Calculated properties

Crystal & Symmetry & Case & measured & Method & Remark & Result \\
\hline
CrF6 & R-3 & +0.75% biaxial strain in the (11-20) plane & - & HSE06 & - & calculated direct gap E$_g$,dir 3.459 eV \\
sodium strontium beryllium fluoride Na$_2$SrBe$_2$F$_8$ & R$\bar{3}$m & +3.6% [11$\bar{2}$0]/[1$\bar{1}$00] shear strain & - & PBEsol & doubtful: the cell's symmetry or starting geometry may have kept it from a lower structure & harmonic mean of the directional hole effective masses 4.241 m0; strain energy per atom 0.636 meV/atom \\
intermetallic FeCu$_2$Al$_4$ & R$\bar{3}$m & - & - & r2SCAN & - & calculated E$_g$ 0.0 eV \\
BaFe2P4O14 & C2/c & - & - & PBEsol & not the ground state & ΔH$_f$ -2.2 eV/atom \\
manganese iron silicide MnFe$_2$Si & Fm$\bar{3}$m & - & a = 5.663 Å (L21, 298 K) & PBEsol & - & unit-cell edge length a 5.522 Å; mass per unit volume 7.683 g/cm³; avg. NN distance r$_{NN}$ 2.391 Å; smallest first-neighbour distance of manganese 2.391 Å; maximum distance from Mn to its first-shell neighbors 2.391 Å \\
mercury zinc telluride Hg$_2$ZnTe$_3$ & I4/mmm & - & - & PBEsol & without LO-TO splitting & top zone-centre optical mode 117 cm^-1 \\
La9Mn2Sn3 & P-3m1 & - & - & PET-OMat-S (machine-learned potential) & - & ΔH$_f$ -0.3 eV/atom \\
CdSiCl6 & R-3 & - & - & PBEsol & - & VRH shear modulus G 17.70 GPa; Hill Young's modulus E$_H$ 44.87 GPa; elastic tensor component C$_{11}$ 49.85 GPa; elastic tensor component C$_{12}$ 15.01 GPa; elastic tensor component C$_{13}$ 23.77 GPa \\
RbKZnS & F-43m & - & - & AM05 & - & ΔH$_f$ -0.4 eV/atom \\
intermetallic Nb$_4$Ru$_5$Pt & C2/m & - & - & r2SCAN+rVV10 & - & ΔH$_f$ -0.3 eV/atom \\
barium silver copper germanide Ba$_2$Ag$_4$CuGe$_3$ & P$\bar{4}$m2 & +0.5% biaxial strain parallel to (001) & - & optB86b-vdW & doubtful & electronic DOS in a window of about ±0.2 eV centered on the Fermi energy 0.436 states/eV per atom \\
NaSrHfNbO$_6$ & F$\bar{4}$3m & +1% biaxial strain parallel to (001) & - & PBE0@PBE & - & calculated direct gap E$_g$,dir 5.048 eV \\
lanthanum palladium platinum silicide La$_4$PdPt$_3$Si$_4$ & C2 & +1% biaxial strain parallel to (001) & - & PBEsol & - & electronic DOS in a window of about ±0.4 eV centered on the Fermi energy 0.676 states/eV per atom; strain energy per atom 2.191 meV/atom; average in-plane stress (σ$_{xx}$ + σ$_{yy}$)/2 (tensile > 0) 1.664 GPa \\
iron nickel boride Fe$_2$NiB$_3$ & R32 & - & - & PET-OMat-S (machine-learned potential) & - & ΔH$_f$ -0.1 eV/atom \\
ordered CaTe$_{0.5}$Se$_{0.5}$ & P4/mmm & - & - & AM05 & - & mean atomic volume 27 Å3/atom \\
bismuth niobate & Cmcm & - & BiNbO4 (phase not stated): band gap 3.5 eV & HSE06 & - & calculated E$_g$ 3.6 eV \\
PbHSeBr & P6$_3$mc & - & - & N12 & - & ΔH$_f$ -0.4 eV/atom \\
MoNb2WSe8 & Pmm2 & - & - & r2SCAN+D3(BJ) & - & ΔH$_f$ -0.8 eV/atom \\
Rb$_2$PtBrCl$_2$I & Amm2 & - & - & r2SCAN & - & ΔH$_f$ -1.4 eV/atom \\
Fe3CoMn2 & C2/m & -0.8% biaxial strain in the (001) plane & - & HSEsol & - & electronic DOS in a window of about ±0.2 eV centered on the Fermi energy 0.400 states/eV per atom; spin polarization around the Fermi energy -49.98 %; largest on-site spin moment 3.495 μB \\
SrO & P63/mmc & +2% biaxial strain in the (11-20) plane, other dimensions held & unstrained SrO (phase not stated): smallest direct gap 5.79 eV (2 K, at X) & DD-r2SCANH & - & calculated direct gap E$_g$,dir 5.391 eV; median energy of optical excitations 10.96 eV \\
cubic SnTiO$_3$ & Pm$\bar{3}$m & initial space group: Pm-3m & - & r2SCAN & - & calculated direct gap E$_g$,dir 1.299 eV \\
Li$_2$Ba$_2$AsBi & P$\bar{6}$m2 & - & - & WC & - & calculated direct gap E$_g$,dir 0.553 eV \\
gold cadmium antimonide AuCdSb & P2$_1$3 & - & - & WC & - & electronic DOS in a window of about ±0.4 eV centered on the Fermi energy 0.422 states/eV per atom \\